AlGaS5 (space group #82) was studied in r2SCAN meta-GGA, where its m_e* equals 0.68 m_e. Nb6PtSn (space group #200) was studied in PET-MAD-S 1.6 (machine-learned potential), where its B_0 equals 160 GPa.